Simulation summary

Q: What does DFT-PBEsol give for Fe3Ni2Pt in Cmmm?
A: The unit cell dimension a is 3.605 Å, the b lattice parameter is 10.70 Å, the lattice parameter c is 3.633 Å, the ρ_calc is 11.37 g/cm^3, the average nearest-neighbor distance is 2.496 Å and the d_min(Fe–first shell) is 2.457 Å.